Computed values

Compound; Case; Functional; Remark; Result; experiment
Ti(CH2)Cl3* → TiCl3* + CH2* on Si-terminated C54-TiSi2(111); -; harmonic transition-state theory on RPBE//rev-vdW-DF2; -; "log10 k_fwd (s⁻¹) at 200 °C 10.7; log10 k_fwd (s⁻¹) at 300 °C 11.0; log10 k_fwd (s⁻¹) at 400 °C 11.2; log10 k_b (s⁻¹ per site, unit coverages) at 300 °C 9.6"; -
methyl-terminated OSG (SiCOH) with Me/Si ≈ 0.33 (Si30C10O55H30 cell); one CO2 molecule, at the minimum-energy site of one simulation cell, centre 2.87 Å from the closest atom of the guest-free glass, closest contact O···H = 2.83 Å; r2SCAN+rVV10; "not checked against measurements; the glass is a bond-switching model"; "ΔE_sol (free gas → dissolved state, negative if exothermic) -0.43 eV; ZPE correction to the solution energy 0.02 eV"; -
α-cristobalite SiO2(101) with 4.9 single silanols per nm²; "C atom (in a molecule with no bond to the surface; bonded to 3 H and C) of intact adsorbed acetic acid, coverage 0.61 per nm²"; HSE06 ΔSCF on r2SCAN+rVV10 geometries; not checked against measurements; BE(C 1s) − BE(C 1s, C bonded to 3 H and C in AcOH gas) -0.11 eV; -
Co (0001), bare; "reaction [C6H5N]H* + Hf(NMe2)4 → [C6H5N]Hf(NMe2)3* + HNMe2 (Hf(NMe2)4 = tetrakis(dimethylamido)hafnium) at a full inhibitor layer of aniline (bound by aniline → C6H6N* + ½ H2; 2.0 per nm²), less one molecule per cell,, at a gas pressure of 10 Pa, in a 1.47 nm² simulation cell"; transition-state theory on r2SCAN+rVV10; "not checked against measurements; with estimated vibrations"; "Arrhenius activation energy at 250 °C, relative to the adsorbed state 0.43 eV; log10 of the prefactor of the reaction from the adsorbed state in s⁻¹ at 250 °C 9.9; log10(k/s⁻¹) from the adsorbed state at 250 °C 5.8; log10 of the rate constant of the reverse reaction in s⁻¹ at 250 °C 4.6; Arrhenius activation energy for product desorption into the gas phase at 250 °C 0.48 eV; log10 of the pre-exponential factor for product desorption in s⁻¹ at 250 °C 16.8"; -
silicon-rich hydrogenated amorphous silicon nitride (SiN:H) with 13% H (modelled as Si52N56H16); reaction Si-N + NH3 → Si-NH2 + H-N of one molecule with one Si-N bond, at one 1.75 Å bond picked as typical, with the attacked Si bonded to 4 N, and the leaving N to 3 Si at angles of 118° and 127° to the bond; PBE0-D3(BJ) on r2SCAN+rVV10 geometries; the glass is a bond-switching model; "computed zone-centre energy gap of the cell prior to the molecule's arrival 4.08 eV; computed zone-center band gap of the supercell with the intact molecule next to the reaction site 4.08 eV"; -
4H-SiC; W at the Si position, at the k site of Si, total magnetic moment 1 μ_B for q = +1 and 2 μ_B for q = 0; HSE06; -; "transition level ε(+1/0) measured from the VBM 1.69 eV; transition level ε(+1/0) measured down from the CBM 1.45 eV"; SiC (4H, P63mc): defect level below the conduction band 1.45 eV (for W, deep donor (+/0), approximate optical photoionization threshold, photo-induced absorption threshold)
bare TiN(100); "reaction Ru(PhEt)(Et-chd) → Ru(PhEt)* + Et-chd* (Ru(PhEt)(Et-chd) = (1-ethyl-1,4-cyclohexadiene)(ethylbenzene)ruthenium) at a full inhibitor layer of 3-hexyne (bound by hexyne → C6H9* + ½ H2; 2.8 per nm²), 1.78 nm² cell, gas at 10 Pa"; transition-state theory on optB88-vdW//r2SCAN+rVV10; "not checked against measurements; from a constrained structure, not a true saddle; with estimated vibrations"; "Arrhenius activation energy at 250 °C, relative to the adsorbed state 4.21 eV; log10(k/s⁻¹) from the adsorbed state at 250 °C -26.6; log10 of the reaction probability per impingement at T = 250 °C -36.6"; -
gaseous [Mg(Me-amd)2]2; Me-amd: N,N'-dimethylacetamidinato; PBE0-D3(BJ); -; "shortest Mg-N bond length (center to ligand) 2.079 Å; d_max(Mg-N), center to ligand 2.190 Å; q_IAO of the central Mg 1.57 e; Bader charge of the central Mg atom 1.73 e; internuclear distance between the central atoms 2.982 Å"; -